Crystal; Space group; System; Functional; ΔE vs. the undeformed cell [meV/atom]; Half-trace of the in-plane stress tensor (compression negative) [GPa]
2H-tungsten diselenide; P6₃/mmc, no. 194; +1% biaxial strain in the (0001) plane; rev-vdW-DF2; 2.855; 2.134